First-principles data

| Formula | Symmetry | Functional | E_f [eV atom⁻¹] | experimental value |
|---|---|---|---|---|
| B1 TiC | - | PBEsol | -0.9 | formation enthalpy -183.7 kJ/mol (298 K, nonstoichiometric compound) |
| Hg₂AsCl | #156 | LAK | -0.1 | - |